DFT results

potassium gallium bromide KGaBr6 [P1]; PBEsol; bulk modulus K: 5 GPa
Sb2MoO6 [Aea2]; r2SCAN (remark: doubtful: it includes the strain energy of another functional's geometry); ΔE_f: -1.77 eV atom⁻¹
TaMo7 intermetallic [P4/mmm], -2.4% axial strain along [110] at fixed cross-section; PBEsol (remark: doubtful); density of states N(E) averaged over approximately E_F ± 0.2 eV: 0.510 states/eV per atom
cobalt platinum ruthenium silicide CoPtRu6Si8 [Pm]; PBEsol; density of states N(E) averaged over approximately E_F ± 0.4 eV: 0.554 states/eV per atom; spin polarization near E_F: -4.44 %; maximum atom-resolved spin moment: 0.429 μB
tungsten manganese selenide WMnSe4 [C2/m]; SOGGA (remark: doubtful: it includes the strain energy of another functional's geometry); ΔE_f: -0.33 eV atom⁻¹
Cr5Ir intermetallic [P4/mmm], +3% equibiaxial strain in (001); MACE-MPA-0 (machine-learned potential); atomic volume: 12.8 Å³/atom
C6H2B2Cl2O4 [P-1]; HSE06+D3; calculated minimum vertical band gap: 4.691 eV
Ga2Hf2IrMn2Rh [P-4m2]; TPSS (remark: doubtful: the run may have ended in a false, metastable or unconverged electronic or spin state); net spin moment: 0.39 Bohr magnetons per atom
pyrite-type GeN2 [Pa-3], -3% uniaxial strain along [111]; evGW@r2SCAN; calculated bandgap energy: 4.59 eV
PtRhNiAl3 intermetallic [P4mm], +1.2% strain applied along the [110] axis; HISS+SOC; atomic volume: 13.0 Å³/atom
K2ZrTaN6 [P4/mmm], P4/mmm order with 33% unlike pairs; r2SCAN; volumetric mass density: 4.829 g cm⁻³; mean NN distance: 2.253 angstrom
Eu2CuAu3Pb4 intermetallic [C222]; BEEF-vdW (remark: doubtful: it includes the strain energy of another functional's geometry); ΔE_f: -0.15 eV atom⁻¹
InSbSe4 [P-1]; SevenNet-l3i5 (machine-learned potential); ΔE_f: -0.27 eV atom⁻¹
tin molybdenum selenide SnMo2Se8 [P-3m1]; r2SCAN+D3(BJ); density of states N(E) averaged over approximately E_F ± 0.4 eV: 0.533 states/eV per atom
Lu4ScTl5 intermetallic [P4/mmm]; r2SCAN; volumetric mass density: 11.77 g cm⁻³; mean NN distance: 3.205 angstrom; a: 3.455 angstrom; lattice parameter c: 20.88 angstrom; average Tl-site bond length (12 nearest neighbors): 3.295 angstrom
zirconium gallium phosphide Zr6GaP2 [P-62m], -1.5% equibiaxial strain in (0001); r2SCAN; density of states N(E) averaged over approximately E_F ± 0.2 eV: 0.340 states/eV per atom; strain energy per atom: 7.183 meV per atom; ⟨σ_∥⟩ (tension positive): -3.973 GPa
Ge2Si7Sn5 [R3m], -1.6% equibiaxial strain in (10-10); HSE06; calculated minimum vertical band gap: 0.230 eV
CuAlSeTe [R3m]; r2SCAN+rVV10; density of states N(E) averaged over approximately E_F ± 0.2 eV: 0.190 states/eV per atom; ⟨v_F⟩: 3.303 10⁵ m/s
copper gallium aluminum sulfide Cu2GaAlS4 [Ama2]; MACE-MPA-0 (machine-learned potential); atomic volume: 19.1 Å³/atom
cadmium manganese selenide CdMnSe2 [Cm]; PBE0; calculated bandgap energy: 2.83 eV
lithium tin selenide Li2Sn2Se3 [C2/m]; sX-LDA (remark: doubtful: the gap is so narrow that the bands may be crossed or inverted); calculated minimum vertical band gap: 0.670 eV
Pt3AuGa4 [P4/mmm]; PET-OMAD-S (machine-learned potential) (remark: doubtful: it relaxed to a cell whose proportions differ from the given one's by over 8%; without LO-TO splitting); highest Γ-point phonon frequency: 215 cm-1
ClH4K5 [R-3m]; PET-MAD-S 1.6 (machine-learned potential) (remark: without LO-TO splitting); highest Γ-point phonon frequency: 743 cm-1
AgGa3As2Te2 [P-4m2]; PET-MAD-S 1.6 (machine-learned potential); atomic volume: 26.6 Å³/atom